Computed values

the gas-phase dissociation As(OEt)2 → As(OEt) + OEt; r2SCAN-D4//ωB97X-D3(BJ) (remark: not checked against measurements; a structure keeps a stray imaginary mode); bond dissociation energy (BDE) at 0 K 2.84 eV
methylated amorphous SiO2 (a model of SiOCH), with 2.8 Si-CH3 and 1.4 OH per nm², reaction [C5H15N2Si]* + Ru(tmm)(CO)3 → [C5H15N2Si]Ru(tmm)(CO)2* + CO (Ru(tmm)(CO)3 = tricarbonyl(trimethylenemethane)ruthenium) at a full inhibitor layer of tris(dimethylamino)(methyl)silane (bound by SiMe(NMe2)3 + H* → SiC5H15N2* + C2H7N; 0.7 per nm²), 1.45 nm² cell; rev-vdW-DF2//r2SCAN+rVV10 (remark: not checked against measurements; an unconfirmed saddle; one patch of a glass that a learned potential made; the slab may have a lower form); saddle-point energy relative to the isolated reactants 1.51 eV; reaction barrier from the adsorbed state 2.00 eV